Computed values

amorphous In-Ga-Zn oxide (In:Ga:Zn = 2:1:3), O atom (bonded to 2 Ga and 1 Zn at 1.88 to 1.96 Å), defect-free, quenched sample 3 by r2SCAN with semicore states (remark: such values missed their lab check; a learned potential made the glass) => ¹⁷O QCC (C_Q) 5.04 MHz
a-GaZnO (Ga:Zn = 1:2), O atom (bonded to 1 Ga and 2 Zn; 3.71 Å from the defect) at interstitial H (charge -1; as a hydroxyl; nearest metals Ga at 2.5 Å, Zn at 2.6 Å, Ga at 2.7 Å, Zn at 2.7 Å and Zn at 2.7 Å) by HSE06 on r2SCAN geometries (remark: such values missed their lab check; a learned potential made the glass; metals trap two of the electrons, and in HSE06 such forms are almost never as stable as charge +1) => ¹⁷O QCC (C_Q) -5.71 MHz
a-GaZnO (Ga:Zn = 1:5), O atom (bonded to 4 Zn; 3.66 Å from the defect) at an O vacancy (charge +2; the missing O was bonded to 1 Ga and 2 Zn; nearest metals Zn at 2.0 Å, Zn at 2.7 Å, Ga at 2.7 Å, Zn at 2.8 Å and Zn at 3.0 Å) by DFT (r2SCAN) (remark: such values missed their lab check; a learned potential made the glass; includes a lasting rearrangement of the glass) => ¹⁷O QCC (C_Q) -1.46 MHz, asymmetry parameter η of the electric field gradient tensor 0.66
amorphous Ga$_2$O$_3$, O atom (bonded to 3 Ga; 3.69 Å from the defect) (the lower in coupling of 2 such) at interstitial H (charge -1; as H on metal; nearest metals Ga at 1.5 Å, Ga at 2.6 Å, Ga at 3.4 Å, Ga at 3.4 Å and Ga at 3.5 Å) by HSE06 on r2SCAN geometries (remark: such values missed their lab check; a learned potential made the glass; usually not the lowest form at this charge) => ¹⁷O QCC (C_Q) 5.11 MHz
a-InZnO (In:Zn = 2:1), O atom (bonded to 3 In and 1 Zn; 3.88 Å from the defect) at an O vacancy (charge +2; the missing O was bonded to 2 In and 1 Zn; nearest metals In at 2.1 Å, Zn at 2.4 Å, In at 3.0 Å, Zn at 3.0 Å and In at 3.2 Å) by DFT (r2SCAN) (remark: such values missed their lab check; a learned potential made the glass; includes a lasting rearrangement of the glass) => ¹⁷O QCC (C_Q) 1.84 MHz, asymmetry parameter η of the electric field gradient tensor 0.70
a-InZnO (In:Zn = 5:1), O atom (bonded to 4 In; 3.04 Å from the defect) at an O vacancy with one H 2.8 Å away (charge -1; as H on metal; the missing O was bonded to 2 In and 1 Zn; the metals nearest to the vacant site are In at 1.8 Å, Zn at 1.9 Å, In at 2.5 Å, Zn at 2.7 Å and In at 3.6 Å) by HSE06 on r2SCAN geometries (remark: such values missed their lab check; a learned potential made the glass; it may ionize in a larger cell; metals trap two of the electrons, and in HSE06 such forms are almost never as stable as charge +1) => ¹⁷O QCC (C_Q) 4.40 MHz
amorphous In-Ga-Zn-O (In:Ga:Zn = 2:1:2), O atom (bonded to 2 In and 2 Zn; 2.83 Å from the defect) at an O vacancy holding one H (charge +1; as H on metal; the missing O was bonded to 2 Ga and 1 Zn; nearest metals Ga at 1.7 Å, Zn at 2.1 Å, Ga at 2.8 Å, Zn at 2.9 Å and In at 3.4 Å) by LAK on r2SCAN geometries (remark: such values missed their lab check; a learned potential made the glass; includes a lasting rearrangement of the glass) => ¹⁷O QCC (C_Q) -1.95 MHz
a-GaZnO (Ga:Zn = 5:1), O atom (bonded to 3 Ga; 3.42 Å from the defect) at an O vacancy holding one H (charge -1; as H on metal; the missing O was bonded to 3 Ga; nearest metals Ga at 1.8 Å, Ga at 1.8 Å, Ga at 1.9 Å, Zn at 3.6 Å and Ga at 3.6 Å) by LAK on r2SCAN geometries (remark: such values missed their lab check; a learned potential made the glass; metals trap two of the electrons) => ¹⁷O QCC (C_Q) 5.44 MHz
amorphous In-Ga-Zn-O (In:Ga:Zn = 2:1:1), O atom (bonded to 3 In; to 4 In without the defect; 3.29 Å from the defect) at interstitial H (charge +1; as a hydroxyl; nearest metals Zn at 2.6 Å, In at 2.7 Å, In at 3.0 Å, In at 3.0 Å and In at 3.0 Å) by HSE06 on r2SCAN geometries (remark: such values missed their lab check; a learned potential made the glass; includes a lasting rearrangement of the glass) => ¹⁷O QCC (C_Q) 5.64 MHz
a-GaZnO (Ga:Zn = 2:1), O atom (bonded to 2 Ga and 2 Zn; 2.65 Å from the defect) at interstitial H (charge -1; as H on metal; nearest metals Ga at 1.6 Å, Zn at 1.9 Å, Ga at 3.0 Å, Ga at 3.3 Å and Ga at 3.6 Å) by DFT (r2SCAN) (remark: such values missed their lab check; a learned potential made the glass; usually not the lowest form at this charge; includes a lasting rearrangement of the glass; the sign means little, as η is near 1) => ¹⁷O QCC (C_Q) 1.72 MHz, asymmetry parameter η of the electric field gradient tensor 0.97
a-InZnO (In:Zn = 1:3), O atom (neighbours Zn at 2.06 Å (which has 4 O), Zn at 2.08 Å (4 O), In at 2.13 Å (4 O), In at 2.17 Å (5 O); 2.64 Å from the defect) at an O vacancy holding one H (charge +1; as H on metal; the missing O was bonded to 1 In and 3 Zn; nearest metals Zn at 1.7 Å, Zn at 2.2 Å, In at 2.2 Å, Zn at 2.5 Å and Zn at 3.2 Å) by HSE06 on r2SCAN geometries (remark: such values missed their lab check; a learned potential made the glass) => ¹⁷O QCC (C_Q) 2.48 MHz, asymmetry parameter η of the electric field gradient tensor 0.46
amorphous Ga-Zn oxide (Ga:Zn = 1:1), O atom (bonded to 2 Ga and 1 Zn; 3.47 Å from the defect) at interstitial H (charge -1; as H on metal; nearest metals Zn at 1.6 Å, Ga at 1.8 Å, Zn at 2.4 Å, Ga at 3.0 Å and Zn at 3.1 Å) by DFT (r2SCAN) (remark: such values missed their lab check; a learned potential made the glass; usually not the lowest form at this charge) => ¹⁷O QCC (C_Q) 5.34 MHz, asymmetry parameter η of the electric field gradient tensor 0.88
amorphous In-Ga-Zn-O (In:Ga:Zn = 1:1:2), O atom (bonded to 1 In, 1 Ga and 1 Zn; 3.09 Å from the defect) at an O vacancy with one H 3.4 Å away (charge -1; as H on metal; the missing O was bonded to 1 Ga and 3 Zn; the metals nearest to the vacant site are Zn at 1.5 Å, Ga at 1.6 Å, Zn at 2.8 Å, Zn at 3.3 Å and Zn at 3.4 Å) by DFT (r2SCAN) (remark: such values missed their lab check; a learned potential made the glass; metals trap two of the electrons, and in HSE06 such forms are almost never as stable as charge +1) => ¹⁷O QCC (C_Q) 3.97 MHz, asymmetry parameter η of the electric field gradient tensor 0.36
amorphous InGaZnO4 of low density (4.75 g/cm³), O atom (bonded to 3 In; 3.33 Å from the defect) at an O vacancy holding one H (charge -1; as H on metal; the missing O was bonded to 2 In, 1 Ga and 1 Zn; nearest metals In at 1.7 Å, Ga at 2.0 Å, In at 2.4 Å, Zn at 2.7 Å and Zn at 3.4 Å) by DFT (r2SCAN) (remark: such values missed their lab check; a learned potential made the glass; it may ionize in a larger cell; metals trap two of the electrons, and in HSE06 such forms are almost never as stable as charge +1) => ¹⁷O QCC (C_Q) 5.47 MHz, asymmetry parameter η of the electric field gradient tensor 0.64
a-InGaO (In:Ga = 3:1), O atom (bonded to 1 In and 2 Ga; 3.21 Å from the defect) at an O vacancy (charge 0; the missing O was bonded to 3 In; nearest metals In at 1.6 Å, In at 2.2 Å, In at 2.6 Å, In at 2.8 Å and Ga at 3.0 Å) by HSE06 on r2SCAN geometries (remark: such values missed their lab check; a learned potential made the glass) => ¹⁷O QCC (C_Q) 5.29 MHz
amorphous In-Zn oxide (In:Zn = 1:5), O atom (bonded to 4 Zn; 3.79 Å from the defect) at interstitial H (charge -1; as a hydroxyl; nearest metals Zn at 2.4 Å, Zn at 2.5 Å, Zn at 2.7 Å, Zn at 2.8 Å and In at 2.8 Å) by LAK on r2SCAN geometries (remark: such values missed their lab check; a learned potential made the glass; it may ionize in a larger cell; metals trap two of the electrons, and in HSE06 such forms are almost never as stable as charge +1; includes a lasting rearrangement of the glass) => ¹⁷O QCC (C_Q) 1.28 MHz